Calculated properties

| compound | case | method | remark | ground-state q_Bader(C) [e] | C Bader charge (core-hole state, incl. hole charge) [e] | Bader electron gain ΔN of the adsorbate in response to core ionization (overestimates the transferred charge) |
|---|---|---|---|---|---|---|
| silanol-terminated SiO2 (α-cristobalite, (101) face) with 4.9 single ≡Si–OH sites per nm² | C atom (in C7H9O3Ru; bonded to 2 H and 2 C) of the adsorbed product of the step O-Ru(EtCp)* + O3 → O-Ru(EtCpO3)* (earlier: Ru(EtCp)(dmpd) binds at O-H and loses dmpd as Hdmpd; dmpd = 2,4-dimethylpentadienyl), coverage 0.61 per nm² | r²SCAN on r²SCAN+rVV10 geometries | the product may have lower forms | 0.06 | -1.09 | 0.12 |